Calculated properties

At the r2SCAN meta-GGA level, La4PtN2 [Cmcm] shows a N 2p electron count per atom (filled states) of 3.9 and an occupied N 2p band centre relative to EF of -2.82 eV.

At the r2SCAN meta-GGA level, Au2PdNiBa8 [P2/m] shows an Au 5d electron count per atom (filled states) of 9.8 and an occupied Au 5d band centre relative to EF of -4.90 eV.

At the r2SCAN meta-GGA level, SrMgGa [C2/m] shows a Ga 4s electron count per atom (filled states) of 1.5, an occupied Ga 4s band centre relative to EF of -5.98 eV, a Ga 4p electron count per atom (filled states) of 3.3 and an occupied Ga 4p band centre relative to EF of -1.57 eV.

At the r2SCAN meta-GGA level, SnCu2Pd3 [Cmmm] shows a Pd 4d electron count per atom (filled states) of 9.4, an occupied Pd 4d band centre relative to EF of -3.31 eV, a Cu 3d electron count per atom (filled states) of 9.8, an occupied Cu 3d band centre relative to EF of -2.39 eV, a Sn 5s electron count per atom (filled states) of 1.3 and an occupied Sn 5s band centre relative to EF of -8.53 eV.

According to r2SCAN meta-GGA, ZnCeCs2O4 [I-4] has a Cs 5p electron count per atom (filled states) of 5.9, a cesium 5p band centre (filled states only, valence band top at zero) of -7.89 eV, a Ce 5d electron count per atom (filled states) of 1.7, a cerium 5d band centre (filled states only, valence band top at zero) of -2.25 eV, a Ce 4f electron count per atom (filled states) of 0.9 and a cerium 4f band centre (filled states only, valence band top at zero) of -1.33 eV.

At the r2SCAN meta-GGA level, Pd4Hf3Sb4 [I-42m] shows a Sb 5p electron count per atom (filled states) of 3.7 and an antimony 5p band centre (filled states only, valence band top at zero) of -3.08 eV.

At the r2SCAN meta-GGA level, K7(P6O18)(NO3)·H2O [P1] shows a H 1s electron count per atom (filled states) of 0.4, a hydrogen 1s band centre (filled states only, valence band top at zero) of -6.54 eV, an O 2p electron count per atom (filled states) of 5.0 and an oxygen 2p band centre (filled states only, valence band top at zero) of -2.75 eV.

At the r2SCAN meta-GGA level, SnGaGe2 [I-42d] shows a Sn 5p electron count per atom (filled states) of 2.4, an occupied Sn 5p band centre relative to EF of -2.74 eV, a Ge 4s electron count per atom (filled states) of 1.3, an occupied Ge 4s band centre relative to EF of -8.21 eV, a Ge 4p electron count per atom (filled states) of 2.7 and an occupied Ge 4p band centre relative to EF of -2.44 eV.